Computed values

- KTlAu2Te2 (space group P-3m1), V_Tl^×, 24-site supercell: HSE06 density of states within about 0.4 eV of the Fermi level 0.113 states/eV per atom
- MgTiCu4 (space group P4/mmm), neutral Mg-on-Ti antisite, 24-atom cell: MS1 density of states within about 0.4 eV of the Fermi level 0.448 states/eV per atom, spin polarisation near the Fermi level 8.71 %, largest spin moment on one atom 0.529 μB
- Co3Ga2Al (110) surface (space group P4/mmm), 4.0 Å slab: r2SCAN+rVV10 magnetic moment 0.69 μB/atom
- YCuSi (space group P63/mmc): r2SCAN density of states within about 0.2 eV of the Fermi level 0.422 states/eV per atom
- La3LuO6 (space group R-3), V_O^× (site 2 of 2), 40-atom cell, μi = μi(pure element): PBEsol formation energy 6.58 eV
- V2W3N5 (space group Cm), O_i^×, 30-site supercell: r2SCAN density of states within about 0.4 eV of the Fermi level 0.443 states/eV per atom
- Hf4ZrC5 (110) surface (space group I4/m), 20.7 Å slab: HSE06 work function 3.91 eV
- MgScPt (space group P-62m): HSE06 (remark: doubtful: it includes the strain energy of another functional's geometry) formation energy -0.98 eV/atom
- WAl, (001)-cut slab, thickness ≈ 11 Å: MS-B86bl calculated band gap 0.00 eV
- Rh4Co (space group R-3m): MACE-MPA-0 (machine-learned potential) volume 13.7 Å³/atom
- alpha-MgCl2, nanosheet, 2-layer-thick film: rSCAN hole mass (harmonic mean over directions) 6.405 m_e
- NbSe2 (space group P63/mmc), Ir_Nb (site 2 of 2), 1 out of 12: r2SCAN+D3(BJ)-ATM (remark: doubtful) substitution energy 2.21 eV
- rhombohedral LaCuO3, Cl_O, 1 out of 24: MS0 density of states within about 0.4 eV of the Fermi level 0.253 states/eV per atom
- MgCdTe2 (110) surface (space group Pmc21), 7.9 Å slab: HSE06 calculated band gap 2.72 eV
- K2CdSbH (010) surface (space group P21/m), 4.8 Å slab: PBEsol surface energy 0.31 J/m2
- TiMo2NbSe8 (space group Pmm2), V_Se^× (next to 2 Mo and 1 Ti), 24-site supercell: MS-B86bl density of states within about 0.4 eV of the Fermi level 0.467 states/eV per atom